crystal & space group & case & method & closest lanthanum–selenium distance, charge state 0 [angstrom] & magnitude of the La displacement from its lattice site for defect charge 0 [angstrom] \\
\hline
As$_{2}$Se$_{3}$ & C2/m & La replacing As (LaAs), on the 4i site with 3 Se neighbours at a mean 2.47 Å & r²SCAN+rVV10 & 3.02 & 0.99 \\